formula  space group  system  functional  remark  result
a-Ga₂O₃  -  O atom (neighbours Ga at 1.82 Å (which has 4 O), Ga at 1.83 Å (4 O), Ga at 1.85 Å (4 O)), defect-free, quenched sample 3, 1 eV broadening, energy scale calibrated to ZnO's measured peak  LAK with a full core hole on r²SCAN geometries  such values missed their lab check; a learned potential made the glass  leading-edge position of the O K-edge XAS at σ_abs = 0.25 Mb 533.77 eV; centre of gravity of the oxygen K-edge X-ray absorption spectrum over 528–548 eV 539.13 eV; O K-edge XANES peak energy (peak 1 of 2) 536.7 eV; position of the 2nd of 2 oxygen K-edge absorption peaks 538.7 eV
a bilayer of MoSSe (Se-Mo-S from the bottom) on MoSe2 in AbA CaC stacking  -  sites lettered from the bottom, anions in capitals, strained to a common lattice  r²SCAN+rVV10  not checked against measurements  VB edge position at Γ relative to E_vac on the upper side -6.021 eV; layer-projected weight of the valence band maximum (VBM) on layer 1 from the bottom 23 %; layer-projected weight of the valence band maximum (VBM) on layer 2 from the bottom 77 %; E_CBM at K w.r.t. the vacuum above the top surface -4.720 eV; share of the CBM partial charge density in layer 1 from the bottom 0.00 %; share of the CBM partial charge density in layer 2 from the bottom 100 %
monoclinic (P21/c) HfO2 with Y on 3.12% of the cation sites, Sc on 3.12% of the cation sites and compensating vacancies on 1.56% of the O sites  -  stress-free, one quasi-random Hf30YScO63 cell  r²SCAN+rVV10  not checked against measurements  computed energy band gap (counting any defect levels) 4.06 eV
c-silicon  -  Pt_Si center, charge -1, spin 1/2, about C1 symmetry, nucleus: Si with 4 Si at 2.35 to 2.38 Å, 3.76 Å from the atom with the most spin  r²SCAN on HSE06 geometries  not the lowest state that a search found; the ground state is unsure; rough, as it's sensitive to the k-mesh; the isotropic part lacks core polarization  isotropic hyperfine constant a(²⁹Si) -29.1 MHz; ²⁹Si anisotropic HFCC A_aniso (A∥ = A_iso + 2A_aniso) -3.24 MHz
non-crystalline In–Ga–Zn oxide with [In]:[Ga]:[Zn] = 1:3:2  -  O atom (bonded to 1 In and 2 Ga; 2.97 Å from the defect) at an O vacancy holding one H (charge +1; as H on metal; the missing O was bonded to 1 In, 1 Ga and 2 Zn; nearest metals Ga at 1.7 Å, Zn at 2.1 Å, Zn at 2.3 Å, In at 2.8 Å and Ga at 3.5 Å)  r²SCAN  not checked against measurements; a learned potential made the glass; without the cell's charged background, about 0.2 eV higher per unit of positive charge; with the core hole its sign may differ  initial-state ΔBE(O 1s) vs. the O mean in the defect-free film 0.30 eV; initial-state O 1s core-level binding energy shift relative to the same atom in the defect-free structure 0.22 eV
monoclinic ZrO₂ (P21/c)  -  clamped to the polar phase's (101) plane at +1% biaxial strain, in its own lowest orientation  HSE06 on r²SCAN+rVV10 geometries  not checked against measurements  computed energy band gap 5.55 eV
RuF₂ adsorbed on the Ru (0001) facet  -  -  optB88-vdW//rev-vdW-DF2  the same calculation in rev-vdW-DF2 missed its lab check  E_form (ref. Ru(s), HF(g), H₂(g)) 0.07 eV
SnH(NH₂)⁻ + H dissociation channel of electron attachment to an isolated SnH₂(NH₂) molecule  -  -  ωB97M-V//ωB97X-D3(BJ)  not checked against measurements  thermochemical threshold at 0 K 1.00 eV
bare Rh(111) slab  -  surface Rh atom (bonded to H and 9 Rh; 0.1 Å above the adsorbate-free surface's top heavy atom) beside intact adsorbed SiMe3(NHSiMe3), coverage 1.01 per nm²  r²SCAN on r²SCAN+rVV10 geometries  at best metastable, as a reacted form is lower  Rh Bader charge (ground state) 0.01 e; Bader charge on core-ionised Rh, counting the hole's positive charge -0.10 e
parallel bilayer of H-WTe2 on H-MoTe2 in AbA BcB stacking  -  sites lettered from the bottom, anions in capitals, strained to a common lattice  rev-vdW-DF2 with spin-orbit coupling  not checked against measurements  computed energy band gap 0.66 eV
H-WSTe/MoSe₂ heterobilayer with AbA BaB stacking (top layer S-W-Te from the bottom up)  -  sites lettered from the bottom, anions in capitals, strained to a common lattice  r²SCAN+rVV10  not checked against measurements  interlayer distance between facing atomic planes 3.177 angstrom; electrostatic potential step Δφ across the slab (vacuum above minus below) 1443.4 mV; rigid-layer shear (C) mode frequency 15.0 cm-1; out-of-plane rigid-layer mode frequency 28.5 cm-1; transferred electron density Δn (bottom layer → top layer) 1.03 ×10¹² cm⁻²
gaseous Sc(SiH3)3  -  -  PBE0-D3(BJ)  -  coordination bond length Sc-Si, central atom to ligand 2.722 angstrom; IAO charge on the central Sc 1.23 e; Q_Bader of the central Sc 1.69 e
β-Si3N4(0001) with 6.0 OH and 6.0 NH per nm²  -  reaction O-H* + Ru(EtCp)2 → O-Ru(EtCp)* + EtCpH (Ru(EtCp)2 = bis(ethylcyclopentadienyl)ruthenium), 1.50 nm² cell, gas at 10 Pa  transition-state theory on rev-vdW-DF2//r²SCAN+rVV10  this method missed its lab check on sticking probabilities; the slab has a lower form  log10(r_net / s⁻¹) per site at 150 °C, competing reactions neglected -17.9; log10(r_net / s⁻¹) per site at 250 °C, competing reactions neglected -13.5; log10(r_net / s⁻¹) per site at 350 °C, competing reactions neglected -10.5; log10(r_net / s⁻¹) per site at 450 °C, competing reactions neglected -8.4
non-crystalline In–Ga–Zn oxide with [In]:[Ga]:[Zn] = 4:2:3  -  O atom (bonded to 1 In, 1 Ga and 2 Zn; 2.71 Å from the defect) at an O vacancy holding two H (charge 0; as two H on metals; the missing O was bonded to 2 In and 2 Ga; nearest metals Ga at 1.7 Å, Ga at 2.2 Å, In at 2.4 Å, In at 2.4 Å and Zn at 3.6 Å)  HSE06 on r²SCAN geometries  such values missed their lab check; a learned potential made the glass  ¹⁷O quadrupolar coupling constant C_Q -1.83 MHz
reaction Ta(N(CH3)2)3N* → Ta(N(CH3)2)2N* + N(CH3)2* on N-terminated ε-TaN(10-11)  -  -  harmonic transition-state theory on r²SCAN+rVV10//rev-vdW-DF2  the same calculation in rev-vdW-DF2 missed its lab check on barriers  base-10 logarithm of the forward reaction rate constant in s⁻¹ at 200 °C 8.3; base-10 logarithm of the forward reaction rate constant in s⁻¹ at 300 °C 8.9; base-10 logarithm of the forward reaction rate constant in s⁻¹ at 400 °C 9.4; log10 of the reverse reaction rate per site in s⁻¹ at unit coverages and 300 °C -0.4
amorphous In-Zn oxide (In:Zn = 1:3)  -  In atom (bonded to 6 O; 3.34 Å from the defect) at an O vacancy holding one H (charge -1; as H on metal; the missing O was bonded to 3 In and 1 Zn; nearest metals In at 1.7 Å, Zn at 2.0 Å, Zn at 2.2 Å, Zn at 2.7 Å and Zn at 3.0 Å)  HSE06 on r²SCAN geometries  such values missed their lab check, which had only other elements; a learned potential made the glass; it may ionize in a larger cell; metals trap two of the electrons, and in HSE06 such forms are almost never as stable as charge +1  C_Q(¹¹⁵In) 149 MHz
amorphous SiO2 of low density  -  one Ar atom, at one cell's lowest site, centred 3.45 Å from the nearest atom of the undisturbed glass, closest contact Ar to O 3.46 Å  r²SCAN+rVV10  not checked against measurements; the glass is a bond-switching model  solution energy E_sol (gas-phase reference, negative = bound) -0.26 eV; ΔZPE of dissolution 0.00 eV
V_O near the m-HfO₂(001)/a-SiO₂ interface  -  2.0 Å into the amorphous SiO2 from interface 1, at a site bonded to 2 Si, Fermi level at the VBM of monoclinic HfO2, against O2 molecules  HISS  one site in one model; a nearby site is lower; a lower state of another sort isn't counted; not checked against measurements  ΔE_f, charge state 0 5.84 eV
the gas-phase dissociative ionization e⁻ + Ta(SH)3 → Ta(SH)2⁺ (rearranged) + SH + 2 e⁻  -  -  B2GP-PLYP-D3(BJ)//ωB97X-D3(BJ)  not checked against measurements; a ground state's spin is unsure; the neutral has a lower form  thermochemical threshold at 0 K 9.85 eV
an As dangling bond (backed by one Al, one Ga and one In) with added H near the interface of Al2O3 on As-terminated In0.5Ga0.5As(001)  -  0.8 Å into the In0.5Ga0.5As from interface 2, the lower As-terminated (001) face of In0.5Ga0.5As against Al2O3  HISS  one site in one model; shallow levels aren't counted; a lower structure may be missing  stable charge from the valence band maximum to the conduction band minimum of In₀.₅Ga₀.₅As 0.00 e
reaction Ti(N(CH3)2)2Cl* → Ti(N(CH3)2)Cl* + N(CH3)2* on Al-terminated Al3Ti(110)  -  -  harmonic transition-state theory on optB88-vdW//rev-vdW-DF2  the same calculation in rev-vdW-DF2 missed its lab check on barriers  base-10 logarithm of the forward reaction rate constant in s⁻¹ at 200 °C 4.2; base-10 logarithm of the forward reaction rate constant in s⁻¹ at 300 °C 5.7; base-10 logarithm of the forward reaction rate constant in s⁻¹ at 400 °C 6.8
diamond (carbon)  -  B_C-V_C pair, charge -1, spin 1, about C3v symmetry  DD-PBE0 on HSE06 geometries  such values missed their lab check; not corrected for spin contamination  spin-spin contribution to the zero-field splitting D 4134 MHz; absolute value of the rhombic ZFS parameter E (spin-spin part) 0.00 MHz
Mo-substitutional Pt in freestanding ML 2H-MoS₂  -  -  HSE06  a hybrid suits the metal reservoir poorly; a lower bound, as the guest's own compounds aren't counted; not checked against measurements  formation energy in charge state 0, Mo-rich conditions, with Pt in equilibrium with fcc Pt 5.09 eV; formation energy in charge state 0, S-rich conditions, with Pt in equilibrium with fcc Pt 2.17 eV
single Sb atom adsorbed on a suspended 2H-MoTe₂ monolayer  -  -  dielectric-dependent range-separated hybrid r²SCAN  -  favoured charge state q for E_F in the middle of the gap 0.00 e; most positive stable charge state 1 e; most negative stable charge state -1 e
gas-phase reaction BMe2(Me-amd) → BMe(Me-amd) + Me  -  Me-amd: N,N'-dimethylacetamidinato  ωB97M-V//PBE0-D3(BJ)  not checked against measurements  bond dissociation enthalpy at 298 K 338.7 kJ/mol; free energy change ΔG for the reaction at 298 K, 1 bar 289 kJ/mol; free energy change ΔG for the reaction at 500 K, 1 bar 254 kJ/mol; free energy change ΔG for the reaction at 700 K, 1 bar 219 kJ/mol
OH/H₂O-terminated GaN(0001) (3:1 ratio, all surface Ga atoms capped)  -  band of the O-H stretch of hydrogen-bonded OH bonded to Ga (one mode per cell), 1.0 nm² cell  r²SCAN+rVV10  the slab has an unscreened polarization field  mean internuclear distance r of the bonds taking part in the stretch 0.972 angstrom; longitudinal Cartesian force constant between the bonded atoms 45.8 eV/Å²; H···O hydrogen bond distance 2.16 angstrom
regular Si-O bond near the interface of SiO2 on the polar faces of Al0.25Ga0.75N  -  1.6 Å into the amorphous SiO2 from interface 1, the metal face, (0001), of Al0.25Ga0.75N against SiO2, total charge 0, reaction: Si-O + H2 → Si-H + H-O  r²SCAN  one path at one site in one model; may include a change elsewhere in the stack; not checked against measurements  forward barrier height 1.23 eV; activation energy for the reverse reaction, E_a,r 1.53 eV; energy change of the reaction (products minus reactants) -0.30 eV
gallium(III) arsenide  F-43m  Ga-site Cr in the core of the 90° Ga-core Shockley partial, Burgers vector 1/6⟨112⟩, line along ⟨110⟩, glide plane (111), core structure: glide set, with the double-period reconstruction, one defect per 16.0 Å of line  HSE06 on r²SCAN geometries  not checked against measurements  thermodynamically stable defect charge state at the core, midgap Fermi level 1 e; thermodynamically stable defect charge state in bulk, midgap Fermi level -1 e; bulk defect level (+1/0) above E_v 0.09 eV; bulk defect level (0/-1) above E_v 0.62 eV
otherwise clean Si(001)-2×1, with its top three layers of Ge  -  reaction Cl* + H* → HCl(g) (recombinative desorption) at neighbouring atoms of two dimers in one row (Ge-Cl and Ge-H), 2.36 nm² cell  rev-vdW-DF2//r²SCAN+rVV10  not checked against measurements; a state with two lone dangling bonds may have a lower, spin-polarized form  E_rxn to fully separated products 1.39 eV; reaction energy to the adsorbed products, before desorption 1.04 eV; energy needed to release the adsorbed product into the gas phase 0.35 eV
rupture of the Si–N linkage of Si(NH₂)₃-N(SiH₃)₂, a molecular model of silicon nitride, by HF together with acetic acid in aqueous medium  -  3 further explicit waters, etchant at 1 mol/L, its parts already together, associative path  ωB97M-V/SMD//B3LYP-D4  this method missed its lab check  ΔG_IM4 relative to the sum of the isolated reactants (adduct, T = 25 °C) -60.8 kJ/mol; ΔG(TS5) vs. separated reactants (H transfer, 25 °C) -41.8 kJ/mol; relative free energy ΔG of the adduct IM5 at 25 °C (separated reactants taken as zero) -53.9 kJ/mol; Gibbs free energy of TS6 (Si-N bond cleavage) relative to the separated reactants at 25 °C -35.4 kJ/mol; Gibbs energy ΔG of the post-reactive complex relative to the reactants at infinite separation (25 °C) -114.5 kJ/mol
gas-phase reaction Al(CH2CHCH2)Cl2 → AlCl2 + CH2CHCH2  -  -  CCSD(T)//PBE0-D3(BJ)  not checked against measurements; the program warned about an electronic state  reaction enthalpy Δ_rH at T = 298 K 280.3 kJ/mol
third transition state in the aqueous cleavage of the Ge-Ge bond of Ge(GeH3)2F-GeH3 (a cluster model of germanium) by HF2⁻  -  3 further explicit waters, etchant at 1 mol/L, associative path; at this point: H transfer  B3LYP-D4/C-PCM  -  internuclear distance of the scissile Ge–Ge bond to the leaving group 4.098 angstrom; imaginary frequency magnitude 572 cm-1